- clean (110) surface of tungsten, surface W atom (bonded to 10 W, and to Cl and Si of the adsorbate; 0.1 Å above the adsorbate-free surface's top heavy atom) beside intact adsorbed SiH2Cl2, coverage 0.88 per nm²: r2SCAN ΔSCF on r2SCAN+rVV10 geometries (remark: its lab check passed, but had no case like this; at best metastable, as a reacted form is lower) binding energy of the W 4f7/2 photoemission line (zero at the Fermi level, calibrated using one measured line) 31.30 eV, W 4f7/2 relative binding energy (substrate line set to zero) -0.09 eV, initial-state contribution to the substrate-referenced tungsten 4f7/2 binding-energy shift 0.10 eV, core-hole screening contribution to the W 4f7/2 BE shift relative to the substrate signal -0.19 eV